| crystal | space group | theory | remark | volume per atom [Å³/atom] |
|---|---|---|---|---|
| CrFe2Pd8 | C2/m | r2SCAN meta-GGA | not the ground state | 14.6 |